Within WC, a (100) film of Ti2ZnAl3 (about 8 Å thick (on the ordered crystal's own axes), with In for the outermost Al) is found to have a density of states within about 0.2 eV of the Fermi level of 0.655 states/eV per atom.
Within DFT (r2SCAN), a neutral H vacancy defect in Ba2OsH6 (space group Fm-3m) (36-site supercell) is found to have a net spin moment of the cell of 1 μB and a largest spin moment on one atom of 0.266 μB.